| Compound | Space group | System | Theory | Result |
|---|---|---|---|---|
| tetragonal NaScO2 | I41/amd, #141 | - | hybrid DFT (HSE06) | calculated smallest direct gap 5.330 eV |
| Ti4W3IrSi8 | Pm | +1% uniaxial strain along [010] | DFT-PBEsol | distance from Ir to its farthest first-shell neighbor 2.603 Å; average lateral strain -0.368 % |